* CuRhSe4 (space group C2/m): r2SCAN meta-GGA reflectivity for light of wavelength 450 nm 54 %, reflectivity for light of wavelength 550 nm 58 %, reflectivity for light of wavelength 633 nm 60 %, reflectivity for light of wavelength 650 nm 60 %
* MgZn3Al12 (space group P4/mmm): r2SCAN meta-GGA reflectivity for light of wavelength 450 nm 89 %, reflectivity for light of wavelength 550 nm 88 %, reflectivity for light of wavelength 633 nm 83 %, reflectivity for light of wavelength 650 nm 82 %
* LaMg2Rh2 (space group P4/mbm): r2SCAN meta-GGA reflectivity for light of wavelength 450 nm 56 %, reflectivity for light of wavelength 550 nm 53 %, reflectivity for light of wavelength 633 nm 50 %, reflectivity for light of wavelength 650 nm 49 %
* NbCuSi (space group I4/mmm): r2SCAN meta-GGA reflectivity for light of wavelength 450 nm 48 %, reflectivity for light of wavelength 550 nm 51 %, reflectivity for light of wavelength 633 nm 52 %, reflectivity for light of wavelength 650 nm 52 %